Simulation summary

## Ta2O5 (tantalum(V) oxide) (space group Pmmn), substitutional carbon impurity at the oxygen site (C_{O}) (site 3 of 3), 5% C
DD-PBE0 results
remark: doubtful: the run may have ended in a false, metastable or unconverged electronic or spin state
theoretical widest gap in the density of states around EF: 0.237 eV
theoretical occupied-unoccupied gap: 0.000 eV
net magnetic moment of the simulation cell (spin only): 0.500 μB
maximum site-projected spin moment: 0.190 μB
experiment: Ta2O5 (phase not stated): band gap 4.0 eV (n-type)

## CaBa2B2S6 (space group C2/m)
PBEsol results
remark: without LO-TO splitting
top zone-centre optical mode: 840 cm^-1

## Cs3RbSe12 (space group P1)
HSE06 results
average distance from Rb to its 11 nearest neighbors: 3.837 Å

## Pt2YGe (space group Pnma), substitutional silicon impurity at the germanium site (Si_{Ge}), 1 in 8
PET-OMat-S (machine-learned potential) results
substitutional energy: -0.59 eV